With AM05, we obtain for AlCu in No. 166 a ρλ figure of merit for basal-plane transport of 6.916 10⁻¹⁶ Ω m² and a ρ_0λ along c of 10.23 10⁻¹⁶ Ω m².

Calculations on hcp Mg in P63/mmc (at 2 GPa) with DFT (r2SCAN) yield a ρλ figure of merit for basal-plane transport of 10.86 10⁻¹⁶ Ω m² and a ρ_0λ along c of 9.819 10⁻¹⁶ Ω m².

With DFT-LDA, we obtain for B1 NbC (uniaxially strained by +1.5% along [001]) a ρλ figure of merit for basal-plane transport of 7.031 10⁻¹⁶ Ω m², a ρ_0λ along c of 7.132 10⁻¹⁶ Ω m², an E_strained − E_unstrained of 4.939 meV/atom and a uniaxial stress (tension positive) of 9.796 GPa.

With PW91, we obtain for alpha-Ti in No. 194 (+1.5% isotropic strain within the (0001) plane) a ρλ figure of merit for basal-plane transport of 11.96 10⁻¹⁶ Ω m², a ρ_0λ along c of 10.78 10⁻¹⁶ Ω m², an E_strained − E_unstrained of 3.730 meV/atom and an average in-plane normal stress (+ tensile, − compressive) of 2.778 GPa.

With DFT (PBE), we obtain for hcp Y in No. 194 a ρλ figure of merit for basal-plane transport of 15.01 10⁻¹⁶ Ω m² and a ρ_0λ along c of 6.480 10⁻¹⁶ Ω m².

Calculations on rock-salt TiC in No. 225 (+2.4% isotropic strain within the (001) plane) with DFT (PBEsol) yield a ρλ figure of merit for basal-plane transport of 23.60 10⁻¹⁶ Ω m², a ρ_0λ along c of 25.34 10⁻¹⁶ Ω m², an E_strained − E_unstrained of 20.25 meV/atom and an average in-plane normal stress (+ tensile, − compressive) of 13.01 GPa.

With DFT (r2SCAN), we obtain for hexagonal close-packed Zn a ρλ figure of merit for basal-plane transport of 10.63 10⁻¹⁶ Ω m² and a ρ_0λ along c of 7.765 10⁻¹⁶ Ω m².

With DFT (PBE), we obtain for Pt (+3% isotropic strain within the (001) plane) a ρλ figure of merit for basal-plane transport of 3.780 10⁻¹⁶ Ω m², a ρ_0λ along c of 3.667 10⁻¹⁶ Ω m², an E_strained − E_unstrained of 13.77 meV/atom and an average in-plane normal stress (+ tensile, − compressive) of 4.348 GPa.

With DFT (r2SCAN), we obtain for hexagonal NbB2 (uniaxially strained by +1% along [0001]) a ρλ figure of merit for basal-plane transport of 5.987 10⁻¹⁶ Ω m², a ρ_0λ along c of 5.901 10⁻¹⁶ Ω m², an E_strained − E_unstrained of 0.897 meV/atom and a uniaxial stress (tension positive) of 3.298 GPa.

With DFT (r2SCAN), we obtain for rock-salt LuS (+0.75% isotropic strain within the (001) plane) a ρλ figure of merit for basal-plane transport of 9.652 10⁻¹⁶ Ω m², a ρ_0λ along c of 9.188 10⁻¹⁶ Ω m², an E_strained − E_unstrained of 2.003 meV/atom and an average in-plane normal stress (+ tensile, − compressive) of 2.107 GPa.

With LDA (VWN), we obtain for Cu (uniaxially strained by +3% along [111]) a ρλ figure of merit for basal-plane transport of 6.578 10⁻¹⁶ Ω m² and a ρ_0λ along c of 6.654 10⁻¹⁶ Ω m².

With DFT (r2SCAN), we obtain for fcc Ir in Fm-3m (+3% biaxial strain in the (001) plane, other dimensions held) a ρλ figure of merit for basal-plane transport of 3.800 10⁻¹⁶ Ω m², a ρ_0λ along c of 4.070 10⁻¹⁶ Ω m², an E_strained − E_unstrained of 63.93 meV/atom and an average in-plane normal stress (+ tensile, − compressive) of 22.30 GPa.

Calculations on Ca2N in R-3m (at 3 GPa) with DFT (r2SCAN) yield a ρλ figure of merit for basal-plane transport of 20.73 10⁻¹⁶ Ω m² and a ρ_0λ along c of 210.2 10⁻¹⁶ Ω m².

With rev-vdW-DF2, we obtain for bcc Li (+1.6% isotropic strain within the (001) plane) a ρλ figure of merit for basal-plane transport of 9.423 10⁻¹⁶ Ω m², a ρ_0λ along c of 9.322 10⁻¹⁶ Ω m², an E_strained − E_unstrained of -0.411 meV/atom and an average in-plane normal stress (+ tensile, − compressive) of -0.091 GPa.

Calculations on Ru2GeHf in No. 123 with DFT (PBEsol) yield a ρλ figure of merit for basal-plane transport of 20.80 10⁻¹⁶ Ω m², a ρ_0λ along c of 63.56 10⁻¹⁶ Ω m², a Poisson's ratio from the Hill-averaged bulk and shear moduli of 0.346, a longitudinal wave velocity of the polycrystalline aggregate of 5.110 km s⁻¹, a polycrystalline transverse sound velocity of 2.477 km s⁻¹ and an elastic Debye temperature θ_D of 336.0 K.

With DFT (r2SCAN), we obtain for CoNiSi2 in No. 123 a ρλ figure of merit for basal-plane transport of 8.672 10⁻¹⁶ Ω m² and a ρ_0λ along c of 11.62 10⁻¹⁶ Ω m².

Calculations on YB2 in No. 191 (in the ScB2 lattice) with DFT (PBEsol) yield a ρλ figure of merit for basal-plane transport of 7.716 10⁻¹⁶ Ω m² and a ρ_0λ along c of 9.783 10⁻¹⁶ Ω m².

Calculations on TiMo2CN2 in No. 187 with DFT (PBEsol) yield a ρλ figure of merit for basal-plane transport of 13.94 10⁻¹⁶ Ω m², a ρ_0λ along c of 50.56 10⁻¹⁶ Ω m², a Poisson's ratio from the Hill-averaged bulk and shear moduli of 0.220, a longitudinal wave velocity of the polycrystalline aggregate of 9.174 km s⁻¹, a polycrystalline transverse sound velocity of 5.495 km s⁻¹ and an elastic Debye temperature θ_D of 845.5 K.

With DFT (r2SCAN), we obtain for β1-Cu3Al in No. 225 (+2.4% isotropic strain within the (001) plane) a ρλ figure of merit for basal-plane transport of 7.103 10⁻¹⁶ Ω m² and a ρ_0λ along c of 7.239 10⁻¹⁶ Ω m².

Calculations on TiCd in P4/nmm with DFT (r2SCAN) yield a ρλ figure of merit for basal-plane transport of 14.12 10⁻¹⁶ Ω m² and a ρ_0λ along c of 21.03 10⁻¹⁶ Ω m².

Calculations on Ba2N in No. 166 (+3% biaxial (0001) strain at constant perpendicular cell length) with DFT (PBEsol) yield a ρλ figure of merit for basal-plane transport of 24.80 10⁻¹⁶ Ω m², a ρ_0λ along c of 96.89 10⁻¹⁶ Ω m² and an average in-plane normal stress (+ tensile, − compressive) of 1.799 GPa.

Calculations on InAlP2 in R-3m (on the lattice of InGaP2) with DFT (r2SCAN) yield a ρλ figure of merit for basal-plane transport of 15.26 10⁻¹⁶ Ω m² and a ρ_0λ along c of 10.86 10⁻¹⁶ Ω m².

With DFT (r2SCAN), we obtain for NiAgIr2 in No. 123 a ρλ figure of merit for basal-plane transport of 5.116 10⁻¹⁶ Ω m², a ρ_0λ along c of 6.119 10⁻¹⁶ Ω m², a Poisson's ratio from the Hill-averaged bulk and shear moduli of 0.341, a longitudinal wave velocity of the polycrystalline aggregate of 4.723 km s⁻¹, a polycrystalline transverse sound velocity of 2.321 km s⁻¹ and an elastic Debye temperature θ_D of 321.9 K.

Calculations on VGeSi in No. 129 with DFT (PBEsol) yield a ρλ figure of merit for basal-plane transport of 11.29 10⁻¹⁶ Ω m², a ρ_0λ along c of 16.24 10⁻¹⁶ Ω m² and a Poisson's ratio from the Hill-averaged bulk and shear moduli of 0.200.